Computed values

Within optB88-vdW//rev-vdW-DF2, the reaction Ti(C2H4)I3* → TiI3* + C2H4* on Al-terminated γ-TiAl(110) (remark: the same calculation in rev-vdW-DF2 missed its lab check) is found to have an activation barrier from the adsorbed reactant of 0.43 eV.
Within r2SCAN+rVV10//rev-vdW-DF2, the transfer of one hydrogen atom from adsorbed Mo(NH)Br to the Mo/N-terminated β-Mo<sub>2</sub>N(001) surface to leave adsorbed MoNBr (remark: the same calculation in rev-vdW-DF2 missed its lab check) is found to have an activation barrier from the adsorbed reactant of 1.08 eV.
CH<sub>3</sub>NH<sub>2</sub>* → CH<sub>2</sub>NH<sub>2</sub>* + H* on the Al-terminated RuAl(100) surface was studied in rev-vdW-DF2 (remark: this method missed its lab check; the program warned about an electronic state), where its activation barrier from the adsorbed reactant equals 1.47 eV.
the reaction Ru(cymene)(chd)* → Ru(cymene)* + chd* on Ru(0001) precovered with 5.0 H per nm² (1.59 nm² cell, chd: 1,3-cyclohexadiene, cymene: p-cymene) was studied in optB88-vdW//rev-vdW-DF2 (remark: the same calculation in rev-vdW-DF2 missed its lab check on clean surfaces' barriers; the search may have missed a lower arrangement of the layer; the path may rise further; only an estimate, as no saddle converged), where its activation barrier from the adsorbed reactant equals 1.15 eV.
the reaction Al(dmap)Cl* → Al(dmap)* + Cl* on Al/Ni-terminated NiAl(110) (dmap: 1-dimethylamino-2-propoxide) was studied in r2SCAN+rVV10//rev-vdW-DF2 (remark: the same calculation in rev-vdW-DF2 missed its lab check; the top lies below the separated reactants or products), where its activation barrier from the adsorbed reactant equals 0.76 eV.
Within rev-vdW-DF2, SiCl<sub>2</sub>I<sub>2</sub>* → SiCl<sub>2</sub>I* + I* on the Si-terminated NbSi<sub>2</sub>(10-12) surface (remark: this method missed its lab check; the saddle is mainly another motion than the bond's breaking) is found to have an activation barrier from the adsorbed reactant of 0.17 eV and an energy of the transition state relative to the gas-phase reactant of -0.52 eV.
the fragmentation of adsorbed CHCN into CH and CN adspecies on Si-terminated CoSi<sub>2</sub>(111) was studied in optB88-vdW//rev-vdW-DF2 (remark: the same calculation in rev-vdW-DF2 missed its lab check), where its activation barrier from the adsorbed reactant equals 1.35 eV.
cyclo[C(CH<sub>3</sub>)(SiCl<sub>2</sub>)CHCHCHCH]* → cyclo[C(CH<sub>3</sub>)(SiCl)CHCHCHCH]* + Cl* on Si-terminated PtSi(011) (b < a < c) was studied in optB88-vdW//rev-vdW-DF2 (remark: the same calculation in rev-vdW-DF2 missed its lab check), where its activation barrier from the adsorbed reactant equals 0.54 eV.
Within r2SCAN+rVV10//rev-vdW-DF2, the transfer of the acetylacetonate ligand from adsorbed Al(acac)Cl to the Al/Sc-terminated Al<sub>3</sub>Sc(111) surface to give adsorbed AlCl (acac: acetylacetonate) (remark: the same calculation in rev-vdW-DF2 missed its lab check; DFT didn't follow the whole path) is found to have an activation barrier from the adsorbed reactant of 0.75 eV.
Within optB88-vdW//rev-vdW-DF2, the reaction AlFI3* → AlFI2* + I* on Al-terminated Al3Ti(110) (remark: the same calculation in rev-vdW-DF2 missed its lab check) is found to have an activation barrier from the adsorbed reactant of 0.58 eV.
Within RPBE//rev-vdW-DF2, the reaction CH3C(CH)CH* → CH3C(C)CH* + H* on Si-terminated Mo3Si(110) is found to have an activation barrier from the adsorbed reactant of 0.90 eV.
the reaction CCHCHC(CH)CHC* → CCHCHC(C)CHC* + H* on Rh(111) was studied in optB88-vdW//rev-vdW-DF2 (remark: the same calculation in rev-vdW-DF2 missed its lab check), where its activation barrier from the adsorbed reactant equals 0.42 eV.
Within RPBE//rev-vdW-DF2, breakdown of CC(O)O already adsorbed on iridium (211) into CO<sub>2</sub>* and adsorbed C is found to have an activation barrier from the adsorbed reactant of 0.93 eV.
Within RPBE//rev-vdW-DF2, the surface reaction CHCHCHCHCC_ads → CCHCHCHCC_ads + H_ads on single-crystal Mo(111) is found to have an activation barrier from the adsorbed reactant of 0.30 eV.
Within rev-vdW-DF2, AlH(CH<sub>3</sub>)* → Al(CH<sub>3</sub>)* + H* on the Al-terminated Al<sub>3</sub>Ta(110) surface (remark: this method missed its lab check; the top lies below the separated reactants or products) is found to have an activation barrier from the adsorbed reactant of 0.42 eV.
Within r2SCAN+rVV10//rev-vdW-DF2, the surface reaction CH<sub>3</sub>CH<sub>2</sub>OH_ads → CH<sub>3</sub>CH<sub>2</sub>O_ads + H_ads on single-crystal Ni(111) (remark: the same calculation in rev-vdW-DF2 missed its lab check) is found to have an activation barrier from the adsorbed reactant of 0.93 eV and an energy of the transition state relative to the gas-phase reactant of 0.09 eV.
Within optB88-vdW//rev-vdW-DF2, the reaction SiCl2N(CH3)2* → SiClN(CH3)2* + Cl* on Co/Si-terminated CoSi(100) (remark: the same calculation in rev-vdW-DF2 missed its lab check) is found to have an activation barrier from the adsorbed reactant of 0.71 eV.
the dissociation step *CCC → *C2 + *C on the Si-terminated (110) facet of Mo<sub>5</sub>Si<sub>3</sub> was studied in rev-vdW-DF2 (remark: this method missed its lab check; the saddle has no imaginary mode on a rigid slab), where its activation barrier from the adsorbed reactant equals 1.79 eV.
Within rev-vdW-DF2, the reaction SiI2N(C(CH3)(NCH3))(CH3)* → Me-amd* + SiI2* on Si-terminated NiSi2(111) (Me-amd: N,N'-dimethylacetamidinate) (remark: this method missed its lab check; a reactant or product has no intact minimum) is found to have an activation barrier from the adsorbed reactant of 0.70 eV.
the surface reaction cyclo[C(CH<sub>2</sub>CH<sub>3</sub>)(SiI)CHCHCHCH](ads) → EtCp(ads) + SiI(ads) on Si-terminated IrSi(011) (b < a < c setting) was studied in RPBE//rev-vdW-DF2, where its activation barrier from the adsorbed reactant equals 0.90 eV.
the reaction SiFCH3* → SiCH3* + F* on Si-terminated hexagonal MoSi2(10-11) was studied in r2SCAN+rVV10//rev-vdW-DF2 (remark: the same calculation in rev-vdW-DF2 missed its lab check), where its activation barrier from the adsorbed reactant equals 0.42 eV.
Within r2SCAN+rVV10//rev-vdW-DF2, CH<sub>3</sub>CH(C)CH<sub>3</sub>* dissociation to CH<sub>3</sub>C(C)CH<sub>3</sub>* + H* on the CoAl(110) surface exposing both Al and Co (remark: the same calculation in rev-vdW-DF2 missed its lab check; the slab's lower magnetic state isn't used) is found to have an activation barrier from the adsorbed reactant of 0.54 eV.
AlClF* dissociation to AlF* + Cl* on the IrAl(110) surface exposing both Al and Ir was studied in RPBE//rev-vdW-DF2, where its activation barrier from the adsorbed reactant equals 0.50 eV.
Within rev-vdW-DF2, the reaction WHO2Cl* → WO2Cl* + H* on W(110) (remark: this method missed its lab check) is found to have an activation barrier from the adsorbed reactant of 0.06 eV.
the elementary step SiBr<sub>2</sub>Cl<sub>2</sub>* + * → SiBr<sub>2</sub>Cl* + Cl* on C54-TiSi<sub>2</sub>(111) with Si termination was studied in optB88-vdW//rev-vdW-DF2 (remark: the same calculation in rev-vdW-DF2 missed its lab check), where its activation barrier from the adsorbed reactant equals 0.57 eV and its energy of the transition state relative to the gas-phase reactant equals 0.01 eV.
Within RPBE//rev-vdW-DF2, the reaction ring-C6* → chain-C6* on Si-terminated tetragonal WSi2(112) (chain-C6: a chain of bare carbon atoms, ring-C6: a ring of bare carbon atoms) (remark: the surface itself rearranges; a pose that displaces a surface atom is lower) is found to have an activation barrier from the adsorbed reactant of 1.15 eV.
the SiCl<sub>2</sub>I* → SiCl<sub>2</sub>* + I* step on the Ni-terminated δ-Ni<sub>2</sub>Si(100) slab (axes b < a < c) was studied in rev-vdW-DF2 (remark: this method missed its lab check; a bond is so stretched that an adsorbate may be little more than its pieces), where its activation barrier from the adsorbed reactant equals 0.29 eV.
Within rev-vdW-DF2, dissociation of adsorbed CH<sub>3</sub>CHCH<sub>2</sub> into CH<sub>3</sub>CCH<sub>2</sub>* and H* on Al-terminated θ-CuAl<sub>2</sub>(001) (remark: this method missed its lab check) is found to have an activation barrier from the adsorbed reactant of 1.26 eV and an energy of the transition state relative to the gas-phase reactant of 0.17 eV.
the surface reaction CHNC_ads → CNC_ads + H_ads on single-crystal Co(0001) was studied in rev-vdW-DF2 (remark: this method missed its lab check), where its activation barrier from the adsorbed reactant equals 0.63 eV.
the reaction CH3CH2CH3* → CH3CH2CH2* + H* on Hf/N-terminated HfN(100) was studied in r2SCAN+rVV10//rev-vdW-DF2 (remark: the same calculation in rev-vdW-DF2 missed its lab check; the program warned about an electronic state), where its activation barrier from the adsorbed reactant equals 1.25 eV and its energy of the transition state relative to the gas-phase reactant equals 0.70 eV.
cyclo[CH<sub>2</sub>CH<sub>2</sub>CH<sub>2</sub>CH<sub>2</sub>CH]* → cyclo[CH<sub>2</sub>CH<sub>2</sub>CH<sub>2</sub>CHCH]* + H* on Si/Ti-terminated Ti<sub>5</sub>Si<sub>3</sub>(0001) was studied in rev-vdW-DF2 (remark: this method missed its lab check; the program warned about an electronic state), where its activation barrier from the adsorbed reactant equals 0.86 eV.